First-principles data

With a collision-limit estimate on ωB97M(2)//PBE0-D3(BJ), we obtain for the gas-phase reaction InH3(PMe3) → InH3 + PMe3 (remark: not checked against measurements) an upper-bound log10 k(p→∞) at 200 °C, with k in s⁻¹ of 7.4, an upper-bound log10 k(p→∞) at 300 °C, with k in s⁻¹ of 9.1 and an upper-bound log10 k(p→∞) at 400 °C, with k in s⁻¹ of 10.2.
With scalar-relativistic Hartree-Fock, we obtain for a neutral Fe atom interacting with a neutral Nb atom in vacuum (lowest potential curve found, separated-atom asymptote set to zero) (remark: not checked against measurements) an interatomic potential energy U(r) at r = 0.25 Å of 10838.6 eV, an interatomic potential energy U(r) at r = 0.3 Å of 7085.4 eV, an interatomic potential energy U(r) at r = 0.35 Å of 4719.5 eV, an interatomic potential energy U(r) at r = 0.4 Å of 3290.7 eV, an interatomic potential energy U(r) at r = 0.45 Å of 2358.2 eV and an interatomic potential energy U(r) at r = 0.5 Å of 1721.0 eV.
With ωB97M-V//ωB97X-D3(BJ), we obtain for the gas-phase dissociation TiCp(NH2)2⁺ → TiCp(NH2)⁺ + NH2 (remark: not checked against measurements) an energy of dissociation at 0 K of 3.50 eV.
Calculations on Ga–P bond cleavage in GaCl2(H2O)-PH2 (a cluster model of GaP) by HBr in aqueous solution (pathway with the new ligand coordinating to the metal first, 3 additional explicit waters, preformed etchant complex at 1 mol/L) with PBE0-D3(BJ)/SMD//B3LYP-D4 (remark: this method missed its lab check; includes the metal's uptake of water; the metal may hold too few waters) yield a G(reactant complex) − G(separated reactants) at 25 °C of 6.2 kJ mol⁻¹, a Gibbs free energy of the first transition state (H transfer) relative to the separated reactants at 25 °C of 26.5 kJ mol⁻¹, a Gibbs energy of the first intermediate relative to the separated reactants (with the bond whole and no new group other than water on the metal, 25 °C) of 2.6 kJ/mol, a free energy of the second transition state (formation of the Ga–Br bond) relative to the isolated reactants at 25 °C of 15.7 kJ mol⁻¹, a G_rel of intermediate 2 after coordination of a new non-water ligand to the metal and before bond cleavage (25 °C, reference: separated reactants) of -5.8 kJ mol⁻¹ and a ΔGPC relative to isolated reactants (T = 25 °C) of -22.8 kJ mol⁻¹.
With r2SCAN, we obtain for an O atom (bonded to 3 Ga; 2.38 Å from the defect) at an O vacancy holding two H (charge 0; as two H on metals; the missing O was bonded to 3 Ga; nearest metals Ga at 1.8 Å, Ga at 1.8 Å, Ga at 2.5 Å, Ga at 3.1 Å and Ga at 3.5 Å) in a-Ga2O3 (remark: such values missed their lab check; a learned potential made the glass) a ¹⁷O C_Q of 6.88 MHz and a ηQ of 0.14.
With transition-state theory on RPBE//r2SCAN+rVV10, we obtain for the reaction O-H* + O-SiH(NMe2)2* → (O)2SiH(NMe2)* + HNMe2 (later ligand exchange; following O-H* + SiH(NMe2)3 → O-SiH(NMe2)2* + HNMe2; the grafted Si is bonded to one O of the surface) on OH-covered a-InGaZnO4 with 6.9 OH nm⁻² (surface cell area 1.16 nm²) (remark: r2SCAN+rVV10 missed its lab check on barriers; may be largely strain; one patch of a glass that a learned potential made) a base-10 logarithm of the barrier-crossing rate constant in s⁻¹ at 100 °C of -5.3, a base-10 logarithm of the barrier-crossing rate constant in s⁻¹ at 200 °C of -1.4, a base-10 logarithm of the barrier-crossing rate constant in s⁻¹ at 300 °C of 1.1 and a base-10 logarithm of the barrier-crossing rate constant in s⁻¹ at 400 °C of 2.9.
Calculations on Ga on Al's site in α-Al2O3 [R-3c] (with the pure elements as reservoirs) with rev-vdW-DF2 with HSE06 band edges (remark: not checked against measurements) yield a formation energy with the Fermi level at midgap of 3.28 eV and a lowest-formation-energy charge state at midgap of 0.00 e.
Calculations on an interstitial As atom (As_i) in rutile SnO2 with r2SCAN yield a net atomic charge of As from Bader analysis, defect charge state +5 of 2.81 e.
With r2SCAN-D4//ωB97X-D3(BJ), we obtain for the gas-phase reaction Mo(CO)5 + SiH3NHSiH3 → MoH(N(SiH3)2)(CO)5 (second reactant: a molecular model of an imide bridge; surface modeled: silicon nitride) (remark: not checked against measurements) an enthalpy of activation at 298 K (singlet pathway, from separated reactants) of 78.2 kJ mol⁻¹.
Calculations on the gas-phase ion-pair formation e⁻ + GaMe2Br → GaMeBr⁺ + CH3⁻ + e⁻ with ωB97M-V//ωB97X-D3(BJ) (remark: not checked against measurements) yield a reaction threshold energy from thermochemistry at 0 K of 9.97 eV.
Calculations on an Au atom occupying a Si lattice site (Au_Si) in beta-Si3N4 with HSE06 yield a distance between Au and its nearest neighbor N in the -2 charge state of 2.02 Å, an off-center distance of the Au dopant, charge state -2 of 0.26 Å, a distance between Au and its nearest neighbor N in the -3 charge state of 2.01 Å and an off-center distance of the Au dopant, charge state -3 of 0.59 Å.
With transition-state theory on r2SCAN+rVV10, we obtain for the reaction Si-O + H2O → Si-OH + H-O of one molecule with one Si-O bond in amorphous SiO2 of low density (at one 1.63 Å bond picked for a low transition state and for a low product, with the attacked Si bonded to 4 O, and the leaving O to 2 Si at an angle of 160° to the bond) (remark: not checked against measurements; the glass is a bond-switching model; may be several orders of magnitude too high; no tunnelling or back reaction) a log10 of the rate constant in s⁻¹ from the pre-reaction complex at 25 °C of -2.8 and a log10 of the number of reactions per bond per second at 25 °C when equilibrated with the gas at 1 bar of -3.0.
With one-shot HSE06 on r2SCAN+rVV10 orbitals and geometries, we obtain for a free-standing (001) film of 2 cation layers cut from tetragonal (P42/nmc) ZrO2 (indexed on a 3.6 × 3.6 × 5.2 Å cell, bare) (remark: not checked against measurements; the k-mesh can miss a band edge) an average bulk-based EA of the two surfaces of 2.40 eV.
Calculations on gaseous NbI3 (name: niobium triiodide) with ωB97M-V//ωB97X-D3(BJ) yield a Nb 4d character of the added electron's orbital in the geometry-optimised anion of 80 %, an I 5p character of the added electron's orbital in the geometry-optimised anion of 17 % and an rms radius of the added electron's orbital at the anion equilibrium geometry of 1.7 Å.
With binary-encounter-Bethe (BEB) theory on Hartree-Fock orbitals with an ωB97M-V threshold, we obtain for gaseous CoHCl2 (name: dichlorohydridocobalt) (remark: not checked against measurements; Hartree-Fock's electronic state may differ from DFT's) a total EI cross section (100 eV) of 9.06 Å², a total EI cross section (200 eV) of 7.39 Å², a total EI cross section (500 eV) of 4.52 Å² and a total EI cross section (1000 eV) of 2.80 Å².
Calculations on the gas-phase ion-pair formation e⁻ + PhCN → Ph⁺ + CN⁻ + e⁻ (parent molecule: benzonitrile) with r2SCAN-D4//ωB97X-D3(BJ) (remark: not checked against measurements) yield a reaction threshold energy from thermochemistry at 0 K of 10.05 eV.
With PBEsol, we obtain for a 180° domain wall on the (010) plane of Pca2_1 Hf0.5Zr0.5O2 (with the tetragonal pattern reversed and the polar layers shifted by half a cell, cations ordered in planes that alternate along c, at -3% biaxial strain across the polar axis) (remark: not checked against measurements) a polarization discontinuity across the wall, O retained in its cation tetrahedron of 127.9 μC cm⁻².
Calculations on an O atom (bonded to 3 In and 1 Ga; to 2 In and 1 Ga without the defect; 2.71 Å from the defect) at interstitial H (charge -1; as H on metal; nearest metals In at 1.9 Å, In at 2.0 Å, Ga at 2.8 Å, Ga at 3.0 Å and In at 3.3 Å) in amorphous oxide with a metal composition of In:Ga:Zn = 2:2:1 with LAK on r2SCAN geometries (remark: such values missed their lab check; a learned potential made the glass; usually not the lowest form at this charge) yield a ¹⁷O C_Q of -2.11 MHz.
With scalar-relativistic PBE0, we obtain for a neutral Mo atom interacting with a neutral Te atom in vacuum (lowest potential curve found, separated-atom asymptote set to zero) (remark: not checked against measurements) an interatomic potential energy U(r) at r = 2.4 Å of -2.373 eV.
Calculations on the reaction [C4H7O]* + Ru(chd)(CO)3 → [C4H7O]Ru(chd)(CO)2* + CO (Ru(chd)(CO)3 = tricarbonyl(1,3-cyclohexadiene)ruthenium) at a full inhibitor layer of butanal (bound by butanal → C4H7O* + ½ H2; 3.8 per nm²) on pristine Ru(0001) (1.57 nm² surface unit cell) with optB88-vdW//r2SCAN+rVV10 (remark: not checked against measurements; an unconfirmed saddle) yield a ΔE‡ relative to the separated reactants of 1.66 eV and an activation energy from the adsorbed state of 2.53 eV.
With PBEsol + transition-state theory with r2SCAN vibrations, we obtain for orthorhombic AlZr [Cmcm] (Al-rich by 0.2 at.%) (remark: the same calculation in r2SCAN missed its lab check on diffusion in compounds; a lower path may exist) a diffusion activation energy Q in the b direction at 300 °C for net transport of entire formula units (not tracer diffusion) of 3.90 eV, a base-10 logarithm of the formula-unit diffusion coefficient for net, non-tracer transport along [010], in cm²/s, at 100 °C of -55.5, a base-10 logarithm of the formula-unit diffusion coefficient for net, non-tracer transport along [010], in cm²/s, at 300 °C of -37.3 and a base-10 logarithm of the formula-unit diffusion coefficient for net, non-tracer transport along [010], in cm²/s, at 400 °C of -32.2.
With rev-vdW-DF2, we obtain for Mg in place of one Ni atom 1.7 Å below the Ni/Si-terminated NiSi(111) surface (axes b < a < c, Mg relaxes off the site) (remark: a host atom moved far off its site; metastable, as a structure with a displaced host atom lies lower) a Mg height above the topmost atoms of the clean surface of -0.75 Å, a Δr(Mg) relative to the lattice site of 1.14 Å, a distance from the magnesium atom to its nearest nickel neighbor of 2.41 Å, a distance from the magnesium atom to its nearest silicon neighbor of 2.65 Å, a Bader effective charge of Mg of 1.48 e and a maximum host-atom displacement of 1.44 Å.
Calculations on the NH3-assisted hydrolysis of the Si–Si bond in the silicon cluster model Si(SiH3)(OH)2-SiH3 in aqueous solution (microsolvated by 3 extra waters, 1 mol/L etchant, associative route) with ωB97M-V/C-PCM//B3LYP-D4 (remark: this method missed its lab check; the change with temperature is unreliable) yield a base-10 logarithm of the per-bond Eyring rate in s⁻¹ at 80 °C and an etchant concentration of 1 mol L⁻¹ of 3.2.
Calculations on gaseous GeCl2(OMe2)⁻ (doublet, in loosely held pieces, anion of: dichloro(dimethyl ether)germanium) with ωB97X-D3(BJ) yield a Hirshfeld partial charge on germanium of -0.17 e, a per-atom Cl Hirshfeld charge of -0.36 e, a Hirshfeld atomic spin population of germanium of 0.84 and a Hirshfeld spin population on each Cl atom of 0.07.